Calculations on a neutral yttrium vacancy (site 1 of 2) in Y2Sc3AlN6 (C2, no. 5) (cell size N_atoms = 48) with mBEEF (remark: doubtful: the moment doesn't fit the electron count, so bands are partly filled on this k-mesh) yield a computed largest spacing between adjacent energy levels near the Fermi level of 1.057 eV and a computed gap between the highest occupied and lowest unoccupied levels of 0.000 eV.
Calculations on VAu(100) surface (P21/m, no. 11) (10.9 Å slab) with TASK yield a work function of 3.7 eV.
With r2SCAN+rVV10, we obtain for Ag substituting for Mg (site 5 of 7) in Mg14ZrAl (Amm2) (1 in 28) a mean density of states in a window of roughly ±0.4 eV centred on E_F of 0.419 states/eV per atom.
Calculations on Ge substituting for Ni in NiB (Cmcm) (1 in 12) with DFT-LDA (remark: doubtful: it includes the strain energy of another functional's geometry) yield an energy of substitution of 4.3 eV.
Calculations on the (100) surface of PtNi2Cu5 (I4/mmm) (9.0 Å film) with DFT (PBEsol) yield a nearest-neighbor distance averaged over all atoms of 2.457 angstrom, a geometric slab thickness excluding atomic radii of 7.307 angstrom and a separation of the closest pair of atoms of 2.378 angstrom.
With r2SCAN+SOC, we obtain for vanadium incorporated on the zirconium sublattice in Zr3Zn3N (Fd-3m, no. 227) (1/12 substitution) an energy of substitution of 1.1 eV.
Calculations on SrMg2Rh2(100) surface (P4/mbm, no. 127) (7.8 Å slab) with HISS (remark: doubtful: it includes the strain energy of another functional's geometry) yield a γ_surf of 1.3 J m-2.
Calculations on TiCo4Cu (F-43m, no. 216) with PET-OMat-S (machine-learned potential) yield an average volume per atom of 12 Å³ per atom.
Calculations on MoCr4(100) surface (I4/m, no. 87) (16.1 Å slab) with HSE06 hybrid DFT yield a work function of 4.4 eV.
With r2SCAN meta-GGA, we obtain for the (11-20) surface of SrMgAu2Zn2 (P-3m1) (4.5 Å film) a γ_surf of 0.9 J m-2.
Calculations on BaPtGaSnGe (Aem2, no. 39) with r2SCAN meta-GGA yield a mean density of states in a window of roughly ±0.4 eV centred on E_F of 0.340 states/eV per atom, a Hill shear modulus of 38.24 GPa, a Hill-averaged Young's modulus of 97.60 GPa, a ν (Hill average) of 0.276, a polycrystalline longitudinal sound velocity of 3.839 km s⁻¹ and a S-wave velocity of the polycrystalline material of 2.135 km s⁻¹.
Calculations on P substituting for O (3-fold site) in ZnMn2SnO6 (R3) (1 in 24) with DFT-LDA yield a net magnetic moment of the simulation cell (spin only) of 31 Bohr magnetons and a maximum local spin moment of 4.473 Bohr magnetons.
Calculations on a neutral oxygen vacancy in CsK2CoO2 (I4/mmm, no. 139) (vs. pure elements, 30 atoms/cell) with r2SCAN+rVV10 (remark: doubtful: the cell isn't fully relaxed) yield a formation enthalpy of 6.2 eV.
Calculations on Hf5TiC2N4 (P-3m1, no. 164) with SG4 yield a mean density of states in a window of roughly ±0.4 eV centred on E_F of 0.262 states/eV per atom.
With HSE06 hybrid DFT, we obtain for vanadium incorporated on the titanium sublattice in K2HTiF7 (P21/m, no. 11) (1/4 substitution) an energy of substitution of 2.3 eV.
With r2SCAN+rVV10, we obtain for antimony incorporated on the germanium sublattice in Zr2TiGeO8 (I-4, no. 82) (1/4 substitution) a computed largest spacing between adjacent energy levels near the Fermi level of 2.781 eV and a computed gap between the highest occupied and lowest unoccupied levels of 0.393 eV.
Calculations on lutetium incorporated on the barium sublattice (8-fold site) in β-barium orthotitanate (1/8 substitution) with HSE06 hybrid DFT yield an energy of substitution of 0.5 eV.
Calculations on monoclinic Cu2SiS3 (Cc) with HSE06 hybrid DFT (remark: doubtful: it includes the strain energy of another functional's geometry) yield an enthalpy of formation of -0.6 eV atom⁻¹.
Calculations on Ta3Mo2Fe(110) surface (P4/mmm, no. 123) (8.9 Å slab) with r2SCAN meta-GGA yield a magnetization M of 0.2 μB/atom.
With DD-r2SCANH, we obtain for sulfur incorporated on the bromine sublattice in H6AlO4Br (C2/c, no. 15) (1/4 substitution) a computed gap between the highest occupied and lowest unoccupied levels of 4.875 eV, a net magnetic moment of the simulation cell (spin only) of 1 Bohr magnetons and a maximum local spin moment of 0.529 Bohr magnetons.
With DFT (PBEsol), we obtain for Ba3Sr3Ca (P63/m, no. 176) a mean density of states in a window of roughly ±0.4 eV centred on E_F of 1.510 states/eV per atom.
With DFT (PBEsol), we obtain for the neutral carbon interstitial in SrRh6As4 (P-6m2, no. 187) (cell size N_atoms = 33) a mean density of states in a window of roughly ±0.4 eV centred on E_F of 0.479 states/eV per atom.
Calculations on the neutral hydrogen interstitial in La2ScZn (P4mm, no. 99) (cell size N_atoms = 32) with DFT-LDA yield a mean density of states in a window of roughly ±0.4 eV centred on E_F of 1.186 states/eV per atom.
With DFT (PBEsol), we obtain for the (100) surface of SrMg2PtIn (I4mm) (6.6 Å film) a work function of 3.4 eV.
Calculations on Sb5Se5S2(100) surface (C2/m, no. 12) (19.7 Å slab) with DFT (PBEsol) yield a mean density of states in a window of roughly ±0.2 eV centred on E_F of 0.316 states/eV per atom.
With BEEF-vdW, we obtain for HfFe2Al (P4/mmm) a mean density of states in a window of roughly ±0.4 eV centred on E_F of 1.012 states/eV per atom, a spin polarisation near the Fermi level of -49.13 %, a Hill shear modulus of 87.52 GPa, a Hill-averaged Young's modulus of 223.0 GPa, a C11 of 279.1 GPa and a C12 of 110.5 GPa.
Calculations on Rb4OBr2(100) surface (I4/mmm, no. 139) (8.1 Å slab) with optPBE-vdW yield a valence band maximum below the vacuum level of 2.4 eV.
Calculations on tellurium incorporated on the phosphorus sublattice (next to 2 Ga and 2 In) in In3Ga2P5 (I-4m2, no. 119) (20% Te substitution) with r2SCAN meta-GGA yield a computed largest spacing between adjacent energy levels near the Fermi level of 0.748 eV and a computed gap between the highest occupied and lowest unoccupied levels of 0.000 eV.
With PET-OMAD-S (machine-learned potential), we obtain for a neutral Ta-on-Mo antisite (site 3 of 3) in TaNb4Mo5 (P4/mmm) (40-atom cell, from the pure elements) a formation enthalpy of 0.2 eV.
With r2SCAN meta-GGA, we obtain for Mg3Sc4Hf(110) surface (P4/mmm, no. 123) (4.5 Å slab) a mean density of states in a window of roughly ±0.2 eV centred on E_F of 1.157 states/eV per atom.
With rVV10, we obtain for tin incorporated on the tellurium sublattice in 2H-tungsten ditelluride (P63/mmc, no. 194) (1/16 substitution) an energy of substitution of 2.0 eV.
Calculations on Sc5In2Al(100) surface (I4/mmm, no. 139) (6.7 Å slab) with r2SCAN meta-GGA yield a γ_surf of 1.2 J m-2.